DFT results

Task: estimate the r2SCAN meta-GGA result for β-zinc diphosphide.
Answer: maximum phonon wavenumber 468 cm-1, centroid of the phonon DOS 267 cm-1, Debye temp. (from avg. phonon frequency) 511 K, largest frequency gap in the phonon band structure 25 cm-1, ZPVE 49.6 meV per atom and specific isochoric heat capacity cv at T = 298 K 0.502 kJ/(kg K)
Measurements on it find a Debye temperature of 288 K (β, monoclinic).

Q: What does r2SCAN meta-GGA give for KNaNdTaO5 in P4/nmm, No. 129?
A: The K root mean square displacement (1D RMSD) at 0 K is 0.069 Å, the Na root mean square displacement (1D RMSD) at 0 K is 0.058 Å, the Nd root mean square displacement (1D RMSD) at 0 K is 0.033 Å, the Ta root mean square displacement (1D RMSD) at 0 K is 0.029 Å and the O root mean square displacement (1D RMSD) at 0 K is 0.059 Å.

Q: What does r2SCAN meta-GGA give for Ca3Ga2O6 in I4/mmm, No. 139 (remark: without LO-TO splitting)?
A: The highest Γ-point phonon frequency is 701 cm-1.

Task: estimate the HSE06 with spin–orbit coupling result for n-type carriers in rock-salt yttrium nitride in Fm-3m, No. 225.
Answer: 900 K Seebeck coefficient when doped to 1e+18 carriers per cubic centimeter -577 μV/K, 900 K Seebeck coefficient when doped to 1e+19 carriers per cubic centimeter -389 μV/K, 900 K Seebeck coefficient when doped to 1e+20 carriers per cubic centimeter -201 μV/K and 900 K Seebeck coefficient when doped to 1e+21 carriers per cubic centimeter -65 μV/K